First-principles data

When a Cl atom (in Cl3Si; bonded to Si; one of 2 alike) of reacted SiCl4 (split into Cl3Si (on Hf and O) and Cl (on Hf)) on bare monoclinic HfO2(001) (coverage 0.95 per nm²) is calculated with r2SCAN+rVV10 (remark: the surface is metastable, as it has a lower form; includes a rearrangement of the slab; other products may be lower), the d_Cl-Si is 2.01 angstrom and the z − z(top heavy atom of the adsorbate-free surface) is 3.3 angstrom.
We ran RPBE at r2SCAN's lattice on Se on Si's site next to interstitial Cl in diamond cubic Si [Fd-3m] (charge 0, Cs symmetry) and found that its length of the Cl–Si bond at the defect center in a supercell of 64 lattice sites with single-k-point sampling is 2.095 angstrom.